Simulation summary

DFT-r2SCAN gives a potassium dopant on a zinc site in wurtzite ZnO (P6₃mc, hexagonal) (net charge -1 e) an on-site force constant of K along the softest direction of 7.2 eV/Å², an intermediate principal on-site spring constant k_mid of potassium of 7.3 eV/Å² and an on-site IFC of K (stiffest axis) of 7.3 eV/Å².